Computed values

| compound | space group | method | remark | E_mix (ref. Sr2P and Ca2P, both R-3m) [meV/atom] |
|---|---|---|---|---|
| ordered Sr1.75Ca0.25P | R3m | HISS | doubtful: it includes the strain energy of another functional's geometry | 1.225 |